{"formula": "bare amorphous InGaZnO4", "case": "C atom (bonded to 2 H, C and Al; C-C 1.53 Å, C-Al 1.96 Å) of intact adsorbed AlEt3, coverage 0.86 per nm²", "xc": "HSE06 ΔSCF on r²SCAN+rVV10 geometries", "remark": "not checked against measurements; one small patch, and a learned potential made the glass; at best metastable, as a reacted form is lower", "core-level C 1s binding-energy shift (relative to C bonded to 2 H, C and Al in gaseous AlEt3) [eV]": -0.17}